PBEsol ΔSCF on r²SCAN+rVV10 geometries run on bare Rh(111), surface Rh atom (bonded to 9 Rh, and to Si of the adsorbate; 0.1 Å above the adsorbate-free surface's top heavy atom; one of 2 alike) beside intact adsorbed SiCl2, coverage 1.01 per nm² (remark: its lab check passed, but had no case like this; at best metastable, as a reacted form is lower) finished: EB(Rh 3d5/2) (EF = 0, calibrated to one experimental line) = 306.95 eV, Rh 3d5/2 relative binding energy (substrate line set to zero) = -0.27 eV